DFT results

According to r²SCAN with spin–orbit coupling, mobile electrons in rhombohedral octalithium plumbate (space group R3̄, no. 148) has a Seebeck coefficient at 600 K (doping 1e+18 per cm³) of -547 μV/K, a Seebeck coefficient at 600 K (doping 1e+19 per cm³) of -350 μV/K, a Seebeck coefficient at 600 K (doping 1e+20 per cm³) of -167 μV/K and a Seebeck coefficient at 600 K (doping 1e+21 per cm³) of -49 μV/K.
At the HSE06 with spin–orbit coupling level, mobile electrons in orthorhombic Ge₂S₃ (space group Pnma, no. 62) shows a Seebeck coefficient at 600 K (doping 1e+18 per cm³) of -670 μV/K, a Seebeck coefficient at 600 K (doping 1e+19 per cm³) of -472 μV/K, a Seebeck coefficient at 600 K (doping 1e+20 per cm³) of -274 μV/K and a Seebeck coefficient at 600 K (doping 1e+21 per cm³) of -91 μV/K.
At the r²SCAN with spin–orbit coupling level, p-type carriers in monoclinic Cu₂CdGeTe₃Se (space group Cm, no. 8) (remark: The undoped crystal's own electrons and holes change the coefficient by 10 μV/K or more up to 10¹⁹ per cm³ at 300 K, up to 10²⁰ at 600 K and up to 10²⁰ at 900 K, and the second set's often at heavier doping and lower temperature too. Those values, of which some even have their sign reversed, hang on the gap, and on giving electrons and holes the same relaxation time. r2SCAN usually makes a gap too narrow. HSE06 gives these bands a gap of 0.52 eV) shows a Seebeck coefficient at 600 K (doping 1e+18 per cm³) of -37 μV/K, a Seebeck coefficient at 600 K (doping 1e+19 per cm³) of 36 μV/K, a Seebeck coefficient at 600 K (doping 1e+20 per cm³) of 161 μV/K and a Seebeck coefficient at 600 K (doping 1e+21 per cm³) of 78 μV/K.
According to HSE06 with spin–orbit coupling, p-type carriers in monoclinic strontium dialuminate (space group C2/c, no. 15) has a Seebeck coefficient at 600 K (doping 1e+18 per cm³) of 716 μV/K, a Seebeck coefficient at 600 K (doping 1e+19 per cm³) of 517 μV/K, a Seebeck coefficient at 600 K (doping 1e+20 per cm³) of 317 μV/K and a Seebeck coefficient at 600 K (doping 1e+21 per cm³) of 106 μV/K.
According to HSE06 with spin–orbit coupling, mobile electrons in orthorhombic strontium lanthanum oxide (SrLa₂O₄) (space group Cmcm, no. 63) has a Seebeck coefficient at 600 K (doping 1e+18 per cm³) of -566 μV/K, a Seebeck coefficient at 600 K (doping 1e+19 per cm³) of -369 μV/K, a Seebeck coefficient at 600 K (doping 1e+20 per cm³) of -181 μV/K and a Seebeck coefficient at 600 K (doping 1e+21 per cm³) of -54 μV/K.
According to r²SCAN with spin–orbit coupling, mobile electrons in tetragonal CuAlGeSe₄ (space group I4̄, no. 82) has a Seebeck coefficient at 600 K (doping 1e+18 per cm³) of -591 μV/K, a Seebeck coefficient at 600 K (doping 1e+19 per cm³) of -394 μV/K, a Seebeck coefficient at 600 K (doping 1e+20 per cm³) of -210 μV/K and a Seebeck coefficient at 600 K (doping 1e+21 per cm³) of -81 μV/K.
According to HSE06 with spin–orbit coupling, holes in corundum-type Mg4Ta2O9 (space group P-3c1) has a Seebeck coefficient at 600 K (doping 1e+18 per cm³) of 773 μV/K, a Seebeck coefficient at 600 K (doping 1e+19 per cm³) of 575 μV/K, a Seebeck coefficient at 600 K (doping 1e+20 per cm³) of 378 μV/K and a Seebeck coefficient at 600 K (doping 1e+21 per cm³) of 191 μV/K.
According to r²SCAN with spin–orbit coupling, mobile electrons in spinel cadmium indate (space group Fd3̄m, no. 227) has a Seebeck coefficient at 600 K (doping 1e+18 per cm³) of -380 μV/K, a Seebeck coefficient at 600 K (doping 1e+19 per cm³) of -192 μV/K and a Seebeck coefficient at 600 K (doping 1e+20 per cm³) of -62 μV/K.
At the r²SCAN with spin–orbit coupling level, holes in Y4N2Te2S (space group C2/m) (remark: The undoped crystal's own electrons and holes change the coefficient by 10 μV/K or more up to 10¹⁸ per cm³ at 900 K, and the second set's often at heavier doping and lower temperature too. Those values hang on the gap, and on giving electrons and holes the same relaxation time. r2SCAN usually makes a gap too narrow. HSE06 gives these bands a gap of 1.51 eV) shows a Seebeck coefficient at 600 K (doping 1e+18 per cm³) of 574 μV/K, a Seebeck coefficient at 600 K (doping 1e+19 per cm³) of 377 μV/K, a Seebeck coefficient at 600 K (doping 1e+20 per cm³) of 190 μV/K and a Seebeck coefficient at 600 K (doping 1e+21 per cm³) of 78 μV/K.
According to r²SCAN with spin–orbit coupling, p-type carriers in vacancy-ordered double perovskite cesium hexachlorotitanate has a Seebeck coefficient at 600 K (doping 1e+18 per cm³) of 806 μV/K, a Seebeck coefficient at 600 K (doping 1e+19 per cm³) of 608 μV/K, a Seebeck coefficient at 600 K (doping 1e+20 per cm³) of 410 μV/K and a Seebeck coefficient at 600 K (doping 1e+21 per cm³) of 212 μV/K.
According to r²SCAN with spin–orbit coupling, electrons in Sr2SiSe2S2 (space group P21/m) has a Seebeck coefficient at 600 K (doping 1e+18 per cm³) of -575 μV/K, a Seebeck coefficient at 600 K (doping 1e+19 per cm³) of -378 μV/K, a Seebeck coefficient at 600 K (doping 1e+20 per cm³) of -194 μV/K and a Seebeck coefficient at 600 K (doping 1e+21 per cm³) of -71 μV/K.
According to HSE06 with spin–orbit coupling, mobile electrons in monoclinic calcium zinc arsenide (CaZnAs) (space group C2/m, no. 12) has a Seebeck coefficient at 600 K (doping 1e+18 per cm³) of -538 μV/K, a Seebeck coefficient at 600 K (doping 1e+19 per cm³) of -344 μV/K, a Seebeck coefficient at 600 K (doping 1e+20 per cm³) of -180 μV/K and a Seebeck coefficient at 600 K (doping 1e+21 per cm³) of -112 μV/K.